Computed values

GaRuO<sub>4</sub> (P2<sub>1</sub>/c, monoclinic) / r2SCAN meta-GGA / magnetization M: 0.0 μB/atom
SnSiC<sub>2</sub> (Pna2<sub>1</sub>, orthorhombic) / r2SCAN+rVV10 / mass per unit volume: 5.54 g/cm^3 / signed distance to the hull of all other phases (positive above): 379 meV/atom / cohesive energy E<sub>c</sub>: 5.71 eV atom⁻¹